Calculated properties

When an O atom (bonded to 1 In, 1 Ga and 1 Zn; 3.94 Å from the defect) at an O vacancy (charge 0; the missing O was bonded to 3 In and 1 Ga; nearest metals In at 2.2 Å, Ga at 2.2 Å, In at 2.4 Å, In at 2.8 Å and In at 3.0 Å) in amorphous InGaZnO4 of low density (5.53 g/cm³) is calculated with HSE06 on r2SCAN geometries (remark: such values missed their lab check; a learned potential made the glass), the ¹⁷O quadrupole coupling constant (C_Q) is 5.06 MHz.